| Formula | Symmetry | System | Functional | Remark | Result |
|---|---|---|---|---|---|
| ReLi2Br6 | P-31m | two-dimensional structure, 1 layer | r2SCAN+rVV10 | not the ground state | highest spin moment of any atom 2.208 μB |
| Pb7S2Te5 | P-1 | substitutional Ge on the Pb site (next to 3 S and 3 Te), 1 in 14 | DFT-r2SCAN | doubtful: the cells may differ in a second way, such as a distortion that only some of them made, so their differences needn't come from the stated change | lattice parameter a 4.541 Å; cell parameter along the b axis 10.06 Å; c-axis length 11.01 Å; doped-site bond distance d_avg, averaged over the 6 nearest neighbours 3.078 Å; volume change per atom 0.409 % |
| Al6PtNiCo4 | C2/m | - | vdW-DF2 | doubtful: it includes the strain energy of another functional's geometry | formation enthalpy -0.56 eV per atom |
| MoTaC2 | P4/mmm | - | LAK | - | average volume per atom 11.0 Å^3/atom |